Compound, Space group, System, Theory, Remark, Magnetization M [Bohr magnetons per atom], measured
magnetite (triiron tetraoxide), "Fd-3m, #227", uniaxial [001] strain of +3%, PBEsol+SOC, -, 1.85, unstrained Fe3O4 (Fd-3m): saturation moment per atom 0.586 μB (approximate)
Co4CuAgAl4, "Pm, #6", -, r²SCAN, -, 0.58, -
CsCl-type CoSi, Pm-3m, -1.5% biaxial strain in the (001) plane, r²SCAN, -, 0.43, -
SnVS3Se, "P3m1, #156", -, rVV10, -, 0.09, -
Cu3PtNi2, P3m1, -, v2-sregTM, -, 0.18, -
MnFe, Cmmm, -, vdW-DF2, doubtful, 0.12, -
Cs2NiF5, P4/mmm, "-3.6% uniaxial strain along [001], other dimensions held", GGA-PBEsol, -, 0.00, -
MnSeF, "P3m1, #156", shear strain of +0.75% between the [11-20] and [1-100] directions, LDA, -, 1.33, -